Crystal & Space group & Case & Theory & Remark & Result \\
\hline
the Ca adatom on Ca-terminated CrB-type CaSi(010) & - & ideal cut, lowest-energy termination & RPBE & the same calculation in r2SCAN missed its lab check on pure metals' adatoms; uses lower magnetic states in which it wasn't relaxed & E$_{m}$ (∥ [001]) 0.39 eV; Arrhenius activation energy for diffusion (formation + migration) in direction [001], stoichiometric material at 300 °C 1.83 eV; migration barrier across [001] 0.53 eV; ΔE$_{f}$ + ΔE$_{m}$ for diffusive transport perpendicular to [001], stoichiometric crystal at 300 °C 1.97 eV \\
bcc Mo & - & migration of the N interstitial, path: the lowest for long-range travel & RPBE & - & migration barrier 0.67 eV \\
4H-SiC & - & Si-vacancy-assisted migration of Si-site Sn, path: the lowest for long-range travel within one plane, charge -2 & r²SCAN & not checked against measurements & migration barrier 2.99 eV \\
Ti$_{2}$N & #136 & vacancy-mediated migration of Li, occupying the Ti lattice site, associated with a missing Ti atom & RPBE on r2SCAN geometries & not checked against measurements; activation energies built on it missed their lab check & activation energy for migration in three dimensions 2.18 eV; highest saddle-point energy for solute jumps, relative to the most stable solute–vacancy pair 0.92 eV \\